First-principles data

Crystal  Space group  Functional  Remark  Energy of formation [eV per atom]
PdNi6Sn4  P3m1  r2SCAN-L  doubtful: it includes the strain energy of another functional's geometry  -0.1
V4C2SnPb  #187  DFT (PBEsol)  -  -0.3
LuGeTeO6  P312  MACE-MPA-0 (machine-learned potential)  -  -2.1
SnGe10C3  Imm2  DFT (PBEsol)  -  0.6
Ti5Pd2  I4/mmm  DFT (PBEsol)  -  -0.3
ordered Sn0.8Ge0.2Te  #166  rMS-RPBEl  doubtful: it includes the strain energy of another functional's geometry  -0.2
Ti6NiBi2  #189  r2SCAN meta-GGA  -  -0.3
KAuC2N2  R-3m  WC  doubtful: it includes the strain energy of another functional's geometry  0.0
La2Pd  #166  N12  -  -0.4
Hf4Pt2In5  #10  MS-B86bl  doubtful: it includes the strain energy of another functional's geometry  -0.5
Nb2Pt3S4Se6  #156  rev-vdW-DF2  -  -0.6
ReAu3Cu  #15  DFT (PBEsol)  -  0.4
Cs2GeF2Br2Cl2  #69  DFT (PBEsol)  -  -1.8
MoCu  #51  r2SCAN meta-GGA  -  0.3
Sr3Y2MoO9  #164  DFT-LDA  doubtful: it includes the strain energy of another functional's geometry  -3.3
Mg4Ir4Ga2SiGe  #107  HSE06 hybrid DFT  -  -0.6